{"compound": "Ti3Hf2C4", "space_group": "C2/m", "system": "carbon-site silicon (next to 1 Hf and 5 Ti), on 1 of 12 sublattice sites", "method": "r2SCAN meta-GGA", "DOS near EF (about ±0.4 eV) [states/eV per atom]": 0.282}